ordered AgTe0.5S1.5 (space group Cc) by r2SCAN+rVV10 => E_f -0.05 eV/atom
hexagonal K3Bi (space group P63/mmc) by r2SCAN => E_f -0.51 eV/atom [lab value: formation enthalpy -226.5 kJ/mol]